Simulation summary

PBEsol on r²SCAN geometries gives silver diffusion via vacancies in ScAl (Pm$\bar{3}$m, #221) (Al-site species + V_Al pair, chemical-potential range cut off by elemental precipitation or spontaneous vacancies, stability against other compounds not imposed) (remark: the same calculation in r2SCAN missed its lab check; the whole cell distorts, so it may depend on the cell's size; an upper bound; diffusion in real samples may be far faster) a Sc-rich activation energy for diffusion via equilibrium vacancies of 3.14 eV and an Al-rich activation energy for diffusion via equilibrium vacancies of 4.07 eV.
DFT (r2SCAN) predicts that germanium diffusion via vacancies in TiSi (Pnma, #62) (substituting for Si, with an Si vacancy partner, cell setting b < c < a, rich conditions bounded by the elemental phases or by spontaneous vacancy formation, other compounds neglected) (remark: this method missed its lab check; diffusion in real samples may be far faster) has a Ti-rich activation energy for diffusion via equilibrium vacancies of 4.17 eV and a Si-rich activation energy for diffusion via equilibrium vacancies of 5.78 eV.
optB86b-vdW on r²SCAN geometries predicts that germanium diffusion via vacancies in WC (P$\bar{6}$m2, #187) (W-site species + V_W pair, chemical-potential range cut off by elemental precipitation or spontaneous vacancies, stability against other compounds not imposed) (remark: the same calculation in r2SCAN missed its lab check; diffusion in real samples may be far faster) has a W-rich activation energy for diffusion via equilibrium vacancies of 9.28 eV and a C-rich activation energy for diffusion via equilibrium vacancies of 8.79 eV.
RPBE on r²SCAN geometries gives osmium diffusion via vacancies in HfN (Fm$\bar{3}$m, #225) (Hf-site species + V_Hf pair, chemical-potential range cut off by elemental precipitation or spontaneous vacancies, stability against other compounds not imposed) (remark: the same calculation in r2SCAN missed its lab check; diffusion in real samples may be far faster) a Hf-rich activation energy for diffusion via equilibrium vacancies of 3.14 eV and a N-rich activation energy for diffusion via equilibrium vacancies of 2.37 eV.